8-cation-layer free-standing (001) slab of α-PbO2-structured GeO2 (Pbcn), indices in the a, b, c = 4.3, 5.3, 4.8 Å setting, adsorbate-free
functional: PBEsol on r²SCAN+rVV10 geometries
remark: not checked against measurements
surface energy γ (mean of both faces): 1.23 J/m2
excess energy over the rutile-type (P42/mnm) bulk crystal: 317.6 meV per cation

(331) cubic TiN surface in Fm-3m, unreconstructed, vicinal to Ti-terminated (111), lowest-energy step-edge termination (PBEsol, midway chemical potentials), least-coordinated atom Ti with 3 neighbours, 0.67 excess N atoms per period relative to bulk and terraces
functional: r²SCAN+rVV10 on rescaled PBEsol geometries
remark: not checked against measurements; run without spin, though a magnetic state lies lower
surface energy γ (chemical potentials midway between the pure elements' limits): 3.56 J/m2

vacuum-separated HfO2 (010) slab containing 6 cation planes and constructed from the non-centrosymmetric orthorhombic structure (space group Pca2_1), polar axis [001], NH3-covered surfaces (2 NH3/26 Å² each)
functional: one-shot HSE06 on r²SCAN+rVV10 orbitals and geometries
remark: not checked against measurements
surface energy γ (mean of both faces, relative to the crystal and free NH3 at 0 K): 0.62 J/m2
excess energy over the bulk monoclinic (P21/c) polymorph and free NH3 molecules at 0 K: 241.3 meV per cation

a free-standing (211) film of 5 cation layers cut from antipolar orthorhombic (Pbca) Hf0.5Zr0.5O2, indexed on a 10.0 × 5.2 × 5.1 Å cell, Hf and Zr in alternate planes, at +3% biaxial strain, bare
functional: one-shot HSE06 on r²SCAN+rVV10 orbitals and geometries
remark: not checked against measurements; it may have no barrier to the lower form; only metastable
surface energy γ (mean of both faces, relative to the equally strained crystal): 1.24 J/m2
energy relative to the unstrained bulk monoclinic (P21/c) phase: 496.2 meV per cation

brookite TiO2(010) (Pbca, free-standing slab, 6 cation layers), indexed with a = 9.2 Å, b = 5.4 Å, c = 5.1 Å, coverage of 2 H2O per 47 Å² on each surface
functional: one-shot HSE06 on r²SCAN+rVV10 orbitals and geometries
remark: the same calculation in r2SCAN+rVV10 missed its lab check
surface energy γ (mean of both faces, relative to the crystal and free H2O at 0 K): 0.21 J/m2
reaction energy per H2O taken up by the bare film (negative if exothermic): -1.026 eV

free-standing (10-10)-cut membrane of corundum-structured Al2O3 (R-3c) comprising 12 cationic layers, indices referred to a 4.8 × 4.8 × 13.0 Å cell, 2 × (2 N substituting for 3 O) per 62 Å² surface cell on each side
functional: LDA on r²SCAN+rVV10 geometries
remark: not checked against measurements
surface energy γ (mean of both faces, relative to the crystal and free NH3 and H2O at 0 K): 5.76 J/m2
excess energy over bulk α (corundum, R-3c) and free NH3 and H2O at 0 K: 922.0 meV per cation
reaction energy per 3 O replaced by 2 N in the bare film, consuming NH3 and releasing H2O (negative if favorable): 6.073 eV
absolute vacuum-level difference between the two surfaces: 0.00 eV